Computed values

Compound & Theory & Remark & Free energy of adsorption with harmonic vibrational contributions at 200 °C and 10 Pa [eV] & Free energy of adsorption with harmonic vibrational contributions at 300 °C and 10 Pa [eV] & Free energy of adsorption with harmonic vibrational contributions at 400 °C and 10 Pa [eV] \\
\hline
CpH adsorbed on Mo/Si-terminated tetragonal MoSi2(110) & optB88-vdW//rev-vdW-DF2 & the same calculation in rev-vdW-DF2 missed its lab check on binding energies & -0.27 & 0.02 & 0.31 \\